DFT (r2SCAN) predicts that Ta4Mn [I4/m, No. 87] has a density of states within about 0.2 eV of the Fermi level of 0.790 states/eV per atom, a shear modulus (Hill average) of 68.96 GPa, a Young's modulus (Hill average) of 187.0 GPa, an elastic constant C11 of 298.3 GPa, an elastic constant C12 of 173.8 GPa and an elastic constant C13 of 170.3 GPa.
PET-OMat-S (machine-learned potential) gives SnZn5S3TeSe2 [Cm] a volume of 24.5 Å³ per atom.
DFT-PBEsol predicts that Sr2AuP [R3m] has a bulk modulus of 34 GPa.
DFT-PBEsol predicts that TiSiC2 [Pmm2, No. 25] has a volume of 11.1 Å³ per atom.
DFT (r2SCAN) predicts that Ta2Sn2S7Se [P3m1, No. 156] (+1.5% shear strain between [11-20] and [1-100]) has a density of states within about 0.4 eV of the Fermi level of 0.302 states/eV per atom.
DFT-PBEsol predicts that Nb10Pb7 [P-31m] has a computed band gap of 0.00 eV.
PET-OMat-S (machine-learned potential) gives Hf6NiBi2 [P-62m, No. 189] a volume of 21.7 Å³ per atom.
SevenNet-l3i5+D3(BJ) (machine-learned potential) predicts that ordered SnS0.5Se1.5 [C2/m, No. 12] (C2/m order with 46% unlike pairs) has a highest zone-centre vibration of the computed cell of 335.8 cm⁻¹ and an energy relative to the Cm order with 50% unlike pairs of 0.433 meV/atom.
hybrid DFT (HSE06) gives RbVBr6 [F-43m, No. 216] (+4.5% uniaxial strain along [001]) a volume of 37.7 Å³ per atom.
HSEsol gives MgCu2In2S5 [P1, No. 1] a computed band gap of 1.04 eV.
v2-sregTM predicts that LaCuN3 [R-3m, No. 166] (on the lattice of LaCuO3) has a computed band gap of 0.00 eV.
PET-MAD-S 1.6 (machine-learned potential) predicts that Rh5Sn3 [Cmmm, No. 65] (remark: without LO-TO splitting) has a highest zone-center phonon frequency of 245 cm⁻¹.
EAM (force field) gives Pd5Ni [P-62m, No. 189] (remark: without LO-TO splitting) a highest zone-center phonon frequency of 214 cm⁻¹.
DFT-PBEsol predicts that Al7PSb6 [I-4m2] (remark: doubtful) has a static dielectric constant of 13.4.
mBJ+SOC predicts that silver tantalate [Pm-3m, No. 221] has a computed smallest direct gap of 2.579 eV.
DFT (r2SCAN) predicts that AgAu3Bi4O8 [R-3m, No. 166] has a volume of 18.4 Å³ per atom.